Computed values

With HSE06, we obtain for Ru4NiAl5 in C2/m a calculated energy gap of 0.00 eV.
With PBEsol, we obtain for FeBi2F8 in C2/m an enthalpy of formation of -2.25 eV/atom.